compound	system	theory	remark	log10 of the equilibrium fractional coverage by the intact molecule at 250 °C, ignoring reactions
clean Cu(100) surface	HfCl4 adsorbed on a full inhibitor layer of (dimethylamino)trimethylsilane (bound by SiMe3(NMe2) → SiC5H14N* + ½ H2; 2.0 per nm²), 1.01 nm² cell, gas at 10 Pa	transition-state theory on rev-vdW-DF2//r²SCAN+rVV10	not checked against measurements; it binds more strongly between the inhibitors; rates may be too high at low temperature; with estimated vibrations	-6.0
wurtzite-type CoO(0001) surface with a bridging OH coverage of 5.7 nm⁻² (model of the native oxide of Co)	HfCl4 adsorbed on a full inhibitor layer of (dimethylamino)trimethylsilane (bound by SiMe3(NMe2) + H* → SiC3H9* + C2H7N; 2.8 per nm²), 1.40 nm² cell, gas at 10 Pa	transition-state theory on HSE06-D3(BJ)//r²SCAN+rVV10	not checked against measurements; with estimated vibrations	-9.2
disordered RuO2 layer on Ru(0001), with 3.8 OH per nm² (a model of ruthenium's native oxide)	trichloro(cyclopentadienyl)hafnium adsorbed, 1.57 nm² cell, gas at 10 Pa	transition-state theory on optB88-vdW//r²SCAN+rVV10	not checked against measurements; a structure isn't fully relaxed; includes a change of the surface's moments; its electronic state is in doubt; one patch of a glass that a learned potential made	0.0
TiN(100) (clean surface)	Co(CO)3(NO) adsorbed on a full inhibitor layer of aniline (bound by aniline → C6H6N* + ½ H2; 4.5 per nm²), 1.78 nm² cell, gas at 10 Pa	transition-state theory on rev-vdW-DF2//r²SCAN+rVV10	not checked against measurements; with estimated vibrations	-11.3